Within HSE06, Bi4 Ca10 O3 [I4/mmm] is found to have a calculated band gap with spin-orbit coupling of 0.00 eV.

Within r2SCAN, Mn6 Sn6 Ti1 [P6/mmm] is found to have a calculated band gap with spin-orbit coupling of 0.00 eV.

Ac2 Cr1 Mg1 O6 [P2_1/c] was studied in r2SCAN+U, where its calculated band gap with spin-orbit coupling equals 0.83 eV.

Cu1 Li6 Pt2 [R-3m] was studied in r2SCAN, where its calculated band gap with spin-orbit coupling equals 0.00 eV.

Within HSE06, Au1 S5 Y7 [Cmcm] is found to have a calculated band gap with spin-orbit coupling of 0.00 eV.

Within HSE06, F9 Fr1 Hg3 [P6/mmm] is found to have a calculated band gap with spin-orbit coupling of 0.00 eV.

Within r2SCAN, Ta2 Ti1 W8 [C2/m] is found to have a calculated band gap with spin-orbit coupling of 0.00 eV.

Within r2SCAN, Ga1 Ir1 V1 [Cmcm] is found to have a calculated band gap with spin-orbit coupling of 0.00 eV.